When an In atom (bonded to 5 O at 2.08 to 2.18 Å) in underdense amorphous InGaZnO₄ of density 4.75 g/cm³ (quenched sample no. 8, free of defects) is calculated with DFT (r2SCAN) (remark: such values missed their lab check, which had only other elements; a learned potential made the glass), the ¹¹⁵In NQCC (C_Q) is -147 MHz and the η (EFG) is 0.67.